Computed values

When F on O's site in amorphous InGaZnO4 of low density (4.75 g/cm³) (at an O site originally bonded to Ga at 1.82 Å, In at 2.15 Å, In at 2.16 Å) is calculated with r2SCAN meta-GGA (remark: a learned potential made the glass; not checked against measurements; one site in one model), the reaction energy of filling the O vacancy (negative if favourable) (from ½F2, charge 0 when empty and +1 when filled, Fermi level at the conduction band minimum) is -4.47 eV and the reaction energy of filling the O vacancy (negative if favourable) (from ½F2, charge +2 when empty and +1 when filled, Fermi level at the conduction band minimum) is -4.68 eV.